* SrCa2Au3 (space group P4/mmm), (101) surface, 13.8 Å film: HSE06 hybrid DFT electron work function 3.11 eV
* CoPt2Ni2 (space group R3m), (11-20) surface, 6.6 Å film: r2SCAN meta-GGA electron work function 4.76 eV